First-principles data

When monoclinic ordered Ta₀.₅Nb₀.₅O₂ in No. 12 is calculated with Boltzmann equation in r²SCAN, the wave-like tunneling fraction of the lattice thermal conductivity at 300 K from the Boltzmann transport equation with r2SCAN is 1.88 %, the lattice thermal conductivity anisotropy ratio κ_max/κ_min at 300 K (BTE, r2SCAN) is 1.65, the r2SCAN phonon thermal conductivity κph in the direction of poorest heat conduction at 300 K is 8.95 W/mK, the average phonon broadening relative to mode frequency at 300 K from the BTE with the r2SCAN functional is 1.13 % and the average κL at 300 K (BTE, r2SCAN) is 11.28 W/mK.
We ran Boltzmann equation in r²SCAN on rhombohedral ordered ZnSe₀.₇₅S₀.₂₅ in No. 160 and found that its wave-like tunneling fraction of the lattice thermal conductivity at 300 K from the Boltzmann transport equation with r2SCAN is 2.00 %, its lattice thermal conductivity anisotropy ratio κ_max/κ_min at 300 K (BTE, r2SCAN) is 1.12, its lowest directional κL at 300 K (r2SCAN, phonon BTE) is 14.33 W/mK, its average phonon broadening relative to mode frequency at 300 K from the BTE with the r2SCAN functional is 1.40 % and its lattice thermal conductivity (κxx + κyy + κzz)/3 at 300 K in r2SCAN is 15.44 W/mK.